{"formula": "NbTaCN", "sg": "No. 156", "case": "neutral Ta monovacancy (V_Ta) (next to 3 C and 3 N), 48-atom cell", "xc": "HSE06 hybrid DFT", "density of electronic states g(E) within roughly 0.4 eV on either side of the Fermi level [states/eV per atom]": 0.294}
{"formula": "Ca5SbP2", "sg": "No. 140", "case": "neutral Ca monovacancy (V_Ca) (3-fold site), 32-atom cell, from the pure elements", "xc": "HSE06 hybrid DFT", "remark": "doubtful: it includes the strain energy of another functional's geometry", "energy of formation [eV]": 1.91}
{"formula": "GaIn2Te2Se", "sg": "No. 107", "case": "neutral Te monovacancy (V_Te) (next to 4 Ga and 2 In), 30-atom cell", "xc": "DFT-LDA", "density of electronic states g(E) within roughly 0.4 eV on either side of the Fermi level [states/eV per atom]": 0.335}
{"formula": "SnCaSr", "sg": "No. 216", "case": "(1 1 0) surface plane, 13.6 Å film", "xc": "DFT (PBEsol)", "E_vac − E_CBM [eV]": 2.97}
{"formula": "PtBa2LiO6", "sg": "No. 225", "case": "Co atom occupying a Pt lattice site (Co_Pt), 1 in 4", "xc": "r2SCAN meta-GGA", "substitution energy E_sub [eV]": -1.23}
{"formula": "Sn2ZnMgAs4", "sg": "No. 82", "xc": "HSE06 hybrid DFT", "calculated largest energy gap near the Fermi level [eV]": 1.005, "calculated energy of the lowest unoccupied state relative to the highest occupied state [eV]": 1.005}
{"formula": "Ba2CdAsBi", "sg": "No. 36", "case": "(1 1 0) surface plane, 13.7 Å film", "xc": "HISS", "calculated minimum vertical band gap [eV]": 0.968}
{"formula": "Zn18Mg3S9P2Te10", "sg": "No. 8", "case": "far pair", "xc": "HSE06 hybrid DFT", "remark": "doubtful: it includes the strain energy of another functional's geometry", "E_int of the pair (< 0 for attraction) [eV]": -0.134}
{"formula": "BiY4As2Se", "sg": "No. 10", "case": "Lu atom occupying an Y lattice site (Lu_Y) (next to 3 As, 2 Bi and 1 Se), 1 in 16", "xc": "DFT (PBEsol)", "substitution energy E_sub [eV]": 0.33}
{"formula": "InSc5Y2N8", "sg": "No. 12", "case": "neutral N monovacancy (V_N) (next to 3 Sc and 3 Y), 32-atom cell, from the pure elements", "xc": "MACE-MPA-0 (machine-learned potential)", "energy of formation [eV]": 3.31}
{"formula": "AuRh2Mg8", "sg": "No. 12", "xc": "DFT (PBEsol)", "density of electronic states g(E) within roughly 0.4 eV on either side of the Fermi level [states/eV per atom]": 0.355, "Hill shear modulus [GPa]": 27.69, "Hill Young's modulus E_H [GPa]": 72.67, "Hill-averaged Poisson ratio": 0.312, "longitudinal acoustic velocity (polycrystalline average) [km s⁻¹]": 4.489, "isotropic aggregate V_S [km s⁻¹]": 2.346}
{"formula": "Cu21Si2Ge", "sg": "Immm", "xc": "PET-MAD-S 1.6 (machine-learned potential)", "bulk modulus B_0 [GPa]": 136}